Computed values

* lanthanum sulfide iodide (LaSI) (Pbca, orthorhombic): r2SCAN+rVV10 ΔHf -2.21 eV atom⁻¹
* Sr₃SnGeN₂ (P2₁/m, monoclinic): r2SCAN+rVV10, from the Fermi surface average plasma frequency 2.21 eV
* TaAu₂ (Immm, orthorhombic): anisotropic Eliashberg theory in PBEsol superconducting critical temperature Tc (anisotropic Migdal–Eliashberg) 0.3 K
* K₂Ga₂As₂O₇ (Imm2, orthorhombic), gap: G0W0: the Bethe-Salpeter equation (on r2SCAN's bands) Eb^BSE (lowest singlet exciton) 1.245 eV, splitting between the lowest singlet and the lowest bright exciton 0.000 meV, energy of the first non-dark singlet exciton relative to the lowest singlet 0.000 meV, total oscillator strength of the first bright excitonic transition 0.21 per nm³, lowest bright exciton oscillator strength for optimally polarised light 0.6 per nm³, exciton singlet–triplet splitting 839.3 meV